Ga(010) surface (space group Cmce), thickness t = 7.7 Å
functional: r2SCAN+D3(BJ)
remark: doubtful: it includes the strain energy of another functional's geometry
E_surf: 1.12 J m⁻²
measured: Ga (Cmce): mean surface energy = 0.767 J/m² (283 to 293 K)

LiNiP(100) surface (space group P4/nmm), thickness t = 9.3 Å
functional: PBE
E_surf: 0.91 J m⁻²

Ti2NbN3(001) surface (space group I4/mmm), thickness t = 6.4 Å
functional: PET-MAD-S 1.6 (machine-learned potential)
E_surf: 1.39 J m⁻²

marcasite-type FeSe2 (space group Pnnm), (010) surface, 5.8 Å film
functional: SevenNet-l3i5 (machine-learned potential)
E_surf: 0.82 J m⁻²

rock-salt CaSe(110) surface, thickness t = 4.2 Å
functional: PBEsol
E_surf: 0.73 J m⁻²

TiBi2AlO6 (space group R-3), (11-20) surface, 8.3 Å film
functional: r²SCAN
E_surf: 0.78 J m⁻²

wurtzite GaP(10-10) surface, thickness t = 10.1 Å
functional: r²SCAN
remark: doubtful: it includes the strain energy of another functional's geometry
E_surf: 0.78 J m⁻²
measured: GaP (zinc-blende, F-43m): surface energy = 1.9 J/m² ((110) face)

ThRhAl(10-10) surface (space group P-62m), thickness t = 6.1 Å
functional: r²SCAN
E_surf: 1.51 J m⁻²

ordered Ta0.5Nb0.5P(010) surface (space group Pc), thickness t = 14.1 Å
functional: PBEsol
E_surf: 2.64 J m⁻²

CSi2N4(010) surface (space group P2_1/m), thickness t = 4.1 Å
functional: r²SCAN
E_surf: 2.21 J m⁻²

NbW(010) surface (space group Cmme), thickness t = 6.9 Å
functional: PBE
E_surf: 2.76 J m⁻²

Li3Ag(110) surface (space group Fm-3m), thickness t = 6.8 Å
functional: PBE+D4
remark: doubtful: it includes the strain energy of another functional's geometry
E_surf: 0.70 J m⁻²